Calculated properties

Calculations on a neutral tantalum-site vacancy (VTa) in trigonal Sr3Ta2TiO9 (P-3m1) (30 atoms per supercell, pure elements as reference) with LAK (remark: doubtful: it includes the strain energy of another functional's geometry) yield an E_form of 4.79 eV.
With r²SCAN+SOC, we obtain for neutral scandium on the aluminum site (ScAl) (8-fold site) in tetragonal Sc4MoAl3 (I4/mmm) (32 atoms per supercell, pure elements as reference) (remark: doubtful: it includes the strain energy of another functional's geometry) an E_form of 1.78 eV.
Calculations on a neutral nickel-site vacancy (VNi) in rhombohedral NiAgAl3 (R3m) (35 atoms per supercell, pure elements as reference) with r²SCAN yield an E_form of 0.85 eV.
Calculations on neutral cobalt on the nickel site (CoNi) in cubic ZrCoNiZn (F-43m) (32 atoms per supercell, pure elements as reference) with MACE-MPA-0 (machine-learned potential) yield an E_form of 0.23 eV.
Calculations on the neutral hydrogen interstitial (H_i) in trigonal Cd2Hg2Se3Te (P3m1) (32 atoms per supercell, pure elements as reference) with HSE (remark: doubtful: it includes the strain energy of another functional's geometry) yield an E_form of 1.10 eV.
With r²SCAN+SOC, we obtain for a neutral ruthenium-site vacancy (VRu) in cubic Nb3Ru (Pm-3n) (ruthenium-rich, 32 atoms/cell) (remark: doubtful: it includes the strain energy of another functional's geometry) an E_form of 4.52 eV.
Calculations on a neutral Cd vacancy (site 1 of 2) in CdSnO2 (Pmm2) (24-atom cell, from the pure elements) with mBEEF (remark: doubtful: it includes the strain energy of another functional's geometry) yield an E_form of 2.11 eV.
Calculations on a neutral Se vacancy (3-fold site) in LaRh6Se8 (R-3) (30-atom cell, from the pure elements) with optB88-vdW (remark: doubtful: it includes the strain energy of another functional's geometry) yield an E_form of 1.77 eV.